Calculated properties

compound; system; theory; remark; Ga 1s XPS binding energy shift (initial-state approximation) referenced to the mean of all Ga sites in the defect-free film [eV]; ΔE_B(Ga 1s, initial state) with respect to the same site in the defect-free cell [eV]
amorphous InGaZnO4; "Ga atom (bonded to 4 O; 3.72 Å from the defect) at interstitial H (charge -1; as a hydroxyl; nearest metals Ga at 2.6 Å, Zn at 2.6 Å, Zn at 2.7 Å, In at 3.0 Å and Ga at 3.2 Å)"; r²SCAN; "not checked against measurements; a learned potential made the glass; it may ionize in a larger cell; metals trap two of the electrons, and in HSE06 such forms are almost never as stable as charge +1; includes a lasting rearrangement of the glass; without the cell's charged background, about 0.2 eV higher per unit of positive charge; with the core hole its sign may differ"; -0.07; 0.00